DFT results

Formula  Space group  System  Method  Remark  Result
vanadium(V) oxide (V2O5)  Pnma, #62  -  r2SCAN+rVV10  -  mean on site force constant (V) 759 N/m; mean on site force constant (O) 276 N/m
Ba2AuInO4  P4/mmm, #123  -  DFT (r2SCAN)  -  volume 18.4 Å³/atom
KPrSiSe4  P21  -  r2SCAN+rVV10 and r2SCAN  -  electron Frohlich coupling 2.64; electron polaron binding 57 meV; electron polaron mass 1.9 m_e; hole Frohlich coupling 2.52; hole polaron binding 56 meV; mean longitudinal polar phonon 21 meV
Ag2CuVTe4  P-42m, #111  -  r2SCAN+rVV10  -  spontaneous polarisation 0.0 μC/cm²
LaAlIrO6  P-31c, #163  300 K  DFT (r2SCAN)  -  median free path (heat carriers) 18 nm; median speed (heat carriers) 2.7 km/s; median lifetime (heat carriers) 7.4 ps
Ba2CaP2  P21/c, #14  -  r2SCAN + spin-orbit coupling  -  undoped carriers of each sign (900 K) 7.4e+15 per cm³
Ba6Te2Se3S  C2/m, #12  300 K  r2SCAN+rVV10  -  lattice thermal conductivity (a) 2.8 W/(m K); lattice thermal conductivity (b) 3.1 W/(m K); lattice thermal conductivity (c) 2.9 W/(m K)
Ca2AgWO6  P21/c  -  DFT (r2SCAN)  has imaginary modes  most imaginary phonon frequency -176 cm-1; highest phonon frequency 798 cm-1
diopside-type CaMgGe2O6  -  300 K  DFT (r2SCAN)  -  lattice thermal conductivity within one 100 nm grain (a) 3.7 W/(m K); lattice thermal conductivity within one 100 nm grain (b) 3.2 W/(m K); lattice thermal conductivity within one 100 nm grain (c) 5.5 W/(m K)
Li2W2O7  P-1  electrons  r2SCAN + spin-orbit coupling  The electrons are so heavy that they may hop rather than move in bands, which the calculation assumes  Seebeck coefficient at 600 K (doping 1e+18 per cm³) -759 μV/K; Seebeck coefficient at 600 K (doping 1e+19 per cm³) -561 μV/K; Seebeck coefficient at 600 K (doping 1e+20 per cm³) -362 μV/K; Seebeck coefficient at 600 K (doping 1e+21 per cm³) -163 μV/K
ilmenite-type CuVO3  R-3, #148  -  DFT (r2SCAN)  -  Frohlich mass (hole) 3.9 m_e; Frohlich mass (electron) 2.1 m_e
alpha-tellurium dioxide  P41212, #92  electron carriers  r2SCAN + spin-orbit coupling  -  Seebeck coefficient at 900 K (doping 1e+18 per cm³) -776 μV/K; Seebeck coefficient at 900 K (doping 1e+19 per cm³) -578 μV/K; Seebeck coefficient at 900 K (doping 1e+20 per cm³) -380 μV/K; Seebeck coefficient at 900 K (doping 1e+21 per cm³) -184 μV/K
MgCdSn2As4  I-4  -  r2SCAN+rVV10 and r2SCAN  signs depend on the cell's orientation  piezoelectric stress coefficient (e14) -0.07 C/m²; piezoelectric stress coefficient (e15) 0.03 C/m²; piezoelectric stress coefficient (e31) 0.02 C/m²; piezoelectric stress coefficient (e36) -0.01 C/m²
L10 FeNi  P4/mmm  -  DFT (r2SCAN)  -  mean phonon frequency (Fe) 208 cm-1; mean phonon frequency (Ni) 206 cm-1
Ag3F5  C2/m  -  DFT (r2SCAN)  has imaginary modes; without LO-TO splitting  top optical phonon 459 cm-1
Mg2GaTaN4  Pmn21, #31  600 K  DFT (r2SCAN)  -  lattice thermal conductivity within one 100 nm grain (a) 13 W/(m K); lattice thermal conductivity within one 100 nm grain (b) 6.7 W/(m K); lattice thermal conductivity within one 100 nm grain (c) 10 W/(m K)